{"formula": "orthorhombic NaCr₂F₆", "sg": "Pmn2₁", "xc": "r²SCAN", "maximum local moment m_max [μB]": 2.84, "net magnetization [T]": 0.72, "absolute value of the spin polarization at E_F [%]": 100, "ferromagnetic stabilization energy relative to the lowest competing magnetic order [meV per magnetic atom]": 10}
{"formula": "hexagonal YHg₃", "sg": "P6₃/mmc", "xc": "PBE", "magnetic moment [μ_B/atom]": 0.00}
{"formula": "trigonal La₂Be₃Si₃N₈", "sg": "P3", "xc": "PBE", "E_f [eV per atom]": -1.22}
{"formula": "monoclinic As₄Se₂S₂", "sg": "C2/c", "xc": "HSE06", "calculated direct band gap [eV]": 2.27}